First-principles data

At the r2SCAN+rVV10//rev-vdW-DF2 level, Al(C2H5)3 adsorbed on Al-terminated θ-CuAl2(001) precovered with 3.3 (Cp) per nm² (in-plane cell area 1.83 nm²) (remark: a rough estimate, and no saddle; the path's top lies elsewhere) shows an energy to press the molecule through the layer, relative to the gas of 0.72 eV. According to rev-vdW-DF2, Al(N(CH3)2)3 adsorbed on Al/Sc-terminated Al3Sc(111) precovered with 2.0 acac per nm² (2.03 nm² cell, acac: acetylacetonate) (remark: a rough estimate, and no saddle; the path's top lies elsewhere) has an energy to press the molecule through the layer, relative to the gas of 0.18 eV. According to RPBE//rev-vdW-DF2, adsorbed MoBr4 on the Si-terminated tetragonal-phase MoSi2(112) slab with a preadsorbed CH3 coverage of 6.5 nm⁻² (in-plane cell area 1.24 nm²) (remark: the layer has a lower arrangement that the search missed; may include a further rebuilding of the surface; a rough estimate, and no saddle; the path's top lies elsewhere) has an energy to press the molecule through the layer, relative to the gas of 2.19 eV. At the rev-vdW-DF2 level, Si2H6/NbSi2(10-12) (Si termination, N(CH3)2 precoverage 3.9 nm⁻²) (in-plane cell area 1.53 nm²) (remark: a rough estimate, and no saddle) shows an energy to press the molecule through the layer, relative to the gas of 0.13 eV. At the optB88-vdW//rev-vdW-DF2 level, W(CH3)6_ad on the Si termination of tetragonal WSi2(112) already bearing Cl adatoms at an areal density of 6.4 nm⁻² (in-plane cell area 1.24 nm²) (remark: the layer has a lower arrangement that the search missed; may include a further rebuilding of the surface; a rough estimate, and no saddle; the path's top lies elsewhere) shows an energy to press the molecule through the layer, relative to the gas of 1.86 eV. At the RPBE//rev-vdW-DF2 level, Si3H8* on Mo3Si(110) (Si-terminated) with 7.4 Br per nm² pre-adsorbed (in-plane cell area 1.35 nm²) (remark: a rough estimate, and no saddle) shows an energy to press the molecule through the layer, relative to the gas of 2.41 eV. At the RPBE//rev-vdW-DF2 level, H2 adsorbed on Mo(321) with an I precoverage of 6.3 nm⁻² (in-plane cell area 1.11 nm²) (remark: a rough estimate, and no saddle) shows an energy to press the molecule through the layer, relative to the gas of 0.68 eV. According to rev-vdW-DF2, TiI4/Al3Ti(110) (Al termination, CH3 precoverage 7.1 nm⁻²) (in-plane cell area 1.4 nm²) (remark: the layer has a lower arrangement that the search missed; the search may have missed a lower arrangement of the layer; the layer is metastable; a rough estimate, and no saddle; the path's top lies elsewhere) has an energy to press the molecule through the layer, relative to the gas of 1.15 eV.